| Crystal | Space group | Case | measured | Method | Remark | Result |
|---|---|---|---|---|---|---|
| FePtPd | P3m1 | - | - | EAM (force field) | not the ground state | lowest optical phonon at the zone centre (negative if imaginary) 72.98 cm⁻¹ |
| Nb4SSe7 | P3m1 | - | - | GFN1-xTB (tight binding) | - | density of states within about 0.4 eV of the Fermi level 1.058 states/eV per atom |
| nickelous chloride | - | 2D form, +1.2% in-plane biaxial strain | - | r²SCAN | without LO-TO splitting | highest zone-center phonon 283 cm⁻¹ |
| CSi5 | P-6m2 | +1% biaxial strain in the (0001) plane, other dimensions held | - | LDA | - | density of states within about 0.4 eV of the Fermi level 0.125 states/eV per atom |
| BaNbPO2 | P4/mmm | - | - | GGA-PBEsol | - | calculated band gap 0.00 eV |
| Ba2PbSnO6 | P4/mmm | +1.5% uniaxial deformation along [100], cell otherwise fixed | - | GGA-PBEsol | - | energy relative to the unstrained cell 2.188 meV/atom; uniaxial stress, positive in tension 3.306 GPa |
| CdSnSi2O6 | C2/c | - | - | TPSS | - | hole mass (harmonic mean over directions) 1.354 m_e |
| RbN3 | P4/mmm | - | - | PET-OMAD-S (machine-learned potential) | - | elastic constant C44 0.81 GPa; Poisson's ratio (Hill average) 0.390 |
| YTiCoNi | Pmc21 | constrained to the YScCoNi lattice | - | GGA-PBE | - | density of states within about 0.2 eV of the Fermi level 1.090 states/eV per atom |
| rhombohedral barium metatitanate | - | (0001) plane strained biaxially by -1.5% | - | GGA-PBEsol | - | energy relative to the unstrained cell 6.585 meV/atom; mean in-plane stress, positive in tension -5.357 GPa |
| InAl3N2P2 | Pm | - | - | PET-OMat-S (machine-learned potential) | without LO-TO splitting | highest zone-center phonon 599 cm⁻¹ |
| elemental selenium | P3121 | (0001) plane strained biaxially by +1.5% | unstrained Se (trigonal, P3121): highest zone-centre phonon 29.5 meV (A1 mode, Raman) | r²SCAN+rVV10 | without LO-TO splitting | highest zone-center phonon 235 cm⁻¹ |
| SnSi2Ge3 | P3m1 | +2.4% strain applied along the [1-100] axis | - | GGA-PBE | - | volume 25.0 Å³ per atom |
| Ga6NP5 | C222 | - | - | GGA-PBE | - | lattice constant a 5.356 Å; lattice constant b 15.96 Å; lattice constant c 5.352 Å; density 4.262 g/cm³; mean distance to the nearest neighbour 2.236 Å; shortest distance from P to its first shell of neighbours 2.339 Å |
| WVSeTe3 | P3m1 | - | - | GGA-PBE | - | density of states within about 0.2 eV of the Fermi level 0.291 states/eV per atom; spin polarisation near the Fermi level -44.14 %; largest spin moment on one atom 0.827 μB |
| BaCuHfO4 | I4mm | - | - | PET-OMat-S (machine-learned potential) | without LO-TO splitting | highest zone-center phonon 616 cm⁻¹ |